DFT-HSE06 run on UBi2O6 (P-3m1), (10-11) surface, 9.5 Å film finished: average nearest-neighbor distance ⟨d_NN⟩ = 2.064 Å, slab thickness d between the centres of the outermost atoms = 7.950 Å, separation of the closest pair of atoms = 1.812 Å
DFT-r2SCAN run on SrLaAuGe (F-43m), (110) surface, 5.3 Å film finished: average nearest-neighbor distance ⟨d_NN⟩ = 3.104 Å, slab thickness d between the centres of the outermost atoms = 3.554 Å, separation of the closest pair of atoms = 3.003 Å
DFT-HSE06 run on ClLuMoO4 (P-1, no. 2), (0 1 0) face, 11.9-Å-thick slab finished: average nearest-neighbor distance ⟨d_NN⟩ = 1.928 Å, slab thickness d between the centres of the outermost atoms = 12.95 Å, separation of the closest pair of atoms = 1.725 Å
DFT-r2SCAN run on Ag3Ca2In2 (C2/m, no. 12), (1 0 0) face, 5.1-Å-thick slab finished: average nearest-neighbor distance ⟨d_NN⟩ = 2.911 Å, slab thickness d between the centres of the outermost atoms = 3.240 Å, separation of the closest pair of atoms = 2.755 Å
DFT-r2SCAN run on CoSb2-type rhodium diphosphide, (1 0 0) face, 5.3-Å-thick slab finished: average nearest-neighbor distance ⟨d_NN⟩ = 2.211 Å, slab thickness d between the centres of the outermost atoms = 3.313 Å, separation of the closest pair of atoms = 2.173 Å
DFT-PBEsol run on AuSbSn2 (R-3m, no. 166), (10-10) face, 6.1-Å-thick slab finished: average nearest-neighbor distance ⟨d_NN⟩ = 2.784 Å, slab thickness d between the centres of the outermost atoms = 5.626 Å, separation of the closest pair of atoms = 2.613 Å
DFT-PBEsol run on AlCo2Ti, (100) surface slab, ≈9-Å-thick layer with the outermost Al substituted by Mg, indices in the ordered crystal's lattice basis finished: average nearest-neighbor distance ⟨d_NN⟩ = 2.413 Å, distance between the outermost atomic planes = 8.779 Å, distance from a substituted site to the nearest host atom in the film = 2.714 Å
DFT-HSE06 run on AgMgP (F-43m, no. 216), (1 1 0) face, 8.6-Å-thick slab finished: average nearest-neighbor distance ⟨d_NN⟩ = 2.578 Å, slab thickness d between the centres of the outermost atoms = 6.549 Å, separation of the closest pair of atoms = 2.545 Å
DFT-r2SCAN run on AgIrLa2 (R-3m, no. 166), (11-20) face, 12.6-Å-thick slab finished: average nearest-neighbor distance ⟨d_NN⟩ = 2.897 Å, slab thickness d between the centres of the outermost atoms = 11.02 Å, separation of the closest pair of atoms = 2.754 Å
DFT-PBEsol run on WFe5Al4 (P4/mmm), (101) surface, 11.3 Å film finished: average nearest-neighbor distance ⟨d_NN⟩ = 2.427 Å, slab thickness d between the centres of the outermost atoms = 10.67 Å, separation of the closest pair of atoms = 2.381 Å
DFT-r2SCAN run on V2CrCo (P4/mmm), (110) surface, 6.1 Å film (remark: doubtful) finished: average nearest-neighbor distance ⟨d_NN⟩ = 2.445 Å, slab thickness d between the centres of the outermost atoms = 4.255 Å, separation of the closest pair of atoms = 2.344 Å
DFT-r2SCAN run on GeNiZr (P4/nmm, no. 129), (1 0 0) face, 13.3-Å-thick slab finished: average nearest-neighbor distance ⟨d_NN⟩ = 2.513 Å, slab thickness d between the centres of the outermost atoms = 11.82 Å, separation of the closest pair of atoms = 2.337 Å